crystal  space group  system  functional  remark  result
ordered In0.5Al0.5P0.25Sb0.75  No. 115  P-site Ge, 1 in 4  r²SCAN  -  computed widest DOS gap near the Fermi level EF 0.771 eV; computed highest occupied to lowest unoccupied eigenvalue gap 0.000 eV
BaCuSi  No. 198  -  r²SCAN+SOC  -  D(E) averaged from about 0.4 eV below to about 0.4 eV above EF 0.535 states/eV per atom
MoN5Ta2W2  No. 187  neutral Mo vacancy, 40-atom cell, from the pure elements  HSE06  doubtful: it includes the strain energy of another functional's geometry  formation energy E_f -1.90 eV
Nb2S4Se2W  No. 8  -  HISS+SOC  -  D(E) averaged from about 0.2 eV below to about 0.2 eV above EF 0.455 states/eV per atom